When SrZnO₂ (#166) is calculated with DFT (PBEsol) (remark: without LO-TO splitting), the top zone-centre optical mode is 759 cm-1.

We ran CHGNet 0.3.0 (machine-learned potential) on a Tl₂CrF₆(101̄1) slab (#164) (10.4 Å film) and found that its surface energy per unit area is 0.08 J/m^2.

When an In₄PAsSb₂(112̄0) slab (#156) (11.0 Å film) is calculated with MS0, the valence band maximum below the vacuum level is 4.84 eV.

We ran hybrid DFT (HSE06) on a neutral rubidium vacancy defect in Rb₂ScInCl₆ (#148) (30-atom cell) and found that its calculated maximum bandgap in the neighbourhood of the Fermi energy is 2.395 eV, its calculated gap between the highest occupied and lowest unoccupied levels is 0.954 eV, its total magnetization of the cell is 1 Bohr magnetons and its largest atomic spin magnetic moment is 0.402 Bohr magnetons.

When ordered SnSe₀.₅S₀.₅ (#6) is calculated with DFT-LDA (remark: doubtful: it includes the strain energy of another functional's geometry), the formation energy referenced to the Cmcm phases of SnSe and SnS is 8.636 meV per atom.

We ran HSE12+SOC on a Ti₂NbCN₂(110) slab (#107) (10.7 Å film) (remark: doubtful: it includes the strain energy of another functional's geometry) and found that its surface energy per unit area is 1.51 J/m^2.

We ran MEAM (force field) on Co₂Ni (#139) and found that its softest optical mode frequency at q = 0 (negative if unstable) is 194.2 cm-1.

We ran hybrid DFT (HSE06) on a neutral platinum vacancy defect (4-fold site) in Y₂Pt₃AgGe₄ (#115) (30-atom cell) and found that its average DOS within approximately ±0.4 eV of the Fermi level is 0.316 states/eV per atom.

When Sc₄S (#166) is calculated with DFT (r2SCAN), the average DOS within approximately ±0.2 eV of the Fermi level is 1.237 states/eV per atom.

We ran r²SCAN+SOC on ZrP (R3m) and found that its average DOS within approximately ±0.4 eV of the Fermi level is 0.264 states/eV per atom.

When carbon on the nitrogen site (site 2 of 3) in Hf₃Zr₄N₇ (#146) (1 in 14) is calculated with DFT (r2SCAN), the substitution energy E_sub is 1.26 eV.

We ran r²SCAN-L on Hf4TiN5 (I4/m) (remark: doubtful: it includes the strain energy of another functional's geometry) and found that its E_f is -1.87 eV atom⁻¹.

When a (101)-oriented film of PdAuAl₄ (about 14 Å thick ({111} on the underlying cubic axes), with In for the outermost Al) is calculated with DFT (PBEsol), the average nearest-neighbor distance is 2.560 Å, the out-of-plane distance between the outermost atoms is 12.75 Å and the nearest-neighbour distance from a substitution site to the rest of the slab is 2.680 Å.

We ran vdW-DF2 on the (010) surface of Pb3Zn2S5 (C2/m) (8.2 Å film) and found that its CBM depth below vacuum is 3.90 eV.

When gallium on the zinc site in HfIr₂Zn (#225) (1 in 8) is calculated with SevenNet-l3i5 (machine-learned potential), the substitution energy E_sub is 0.00 eV.

When a TiVMo₂N₄(112̄0) slab (#187) (4.2 Å film) is calculated with hybrid DFT (HSE06), the workfunction is 3.83 eV.

We ran MACE-MPA-0 (machine-learned potential) on a neutral zirconium vacancy defect (site 1 of 3) in Zr₈CO₃ (#12) (36-atom cell, from the pure elements) and found that its formation energy E_f is 2.76 eV.

We ran r²SCAN+D3(BJ)-ATM on an atomically thin sheet of As₂O₃ (#4) (1 layer) and found that its cleaving energy is 0.25 J/m^2.

When Ba₃Sc₄O₉ (#166) is calculated with MACE-MPA-0+D3(BJ) (machine-learned potential), the polycrystalline shear modulus in the Voigt-Reuss-Hill approximation is 67.16 GPa, the isotropic Young's modulus in the Voigt–Reuss–Hill (VRH) scheme is 171.0 GPa, the C11 is 240.5 GPa, the C12 is 80.67 GPa, the C13 is 53.81 GPa and the C33 is 273.2 GPa.

We ran DFT (r2SCAN) on a neutral aluminum vacancy defect (3-fold site) in ErAl₃C₃ (#194) (42-atom cell) and found that its average DOS within approximately ±0.4 eV of the Fermi level is 0.140 states/eV per atom, its spin polarisation near the Fermi level is 17.89 %, its total magnetization of the cell is 15.58 Bohr magnetons and its largest atomic spin magnetic moment is 2.957 Bohr magnetons.

When a neutral palladium-on-copper antisite in CoPd₉Cu₂ (#123) (48-atom cell, from the pure elements) is calculated with DFT (PBEsol) (remark: not the ground state), the formation energy E_f is 0.15 eV.

When a Mg₃Y₃Pd₂Au(101̄0) slab (#189) (6.4 Å film) is calculated with DFT (r2SCAN), the average DOS within approximately ±0.2 eV of the Fermi level is 0.806 states/eV per atom.

When a neutral sodium vacancy defect (site 1 of 2) in Na₂MnGeO₄ (#7) (32-atom cell) is calculated with r²SCAN+rVV10, the total magnetization of the cell is 19 Bohr magnetons and the largest atomic spin magnetic moment is 4.093 Bohr magnetons.

We ran DFT (PBEsol) on an atomically thin sheet of HfSTe (#10) (1 layer) and found that its workfunction is 5.06 eV.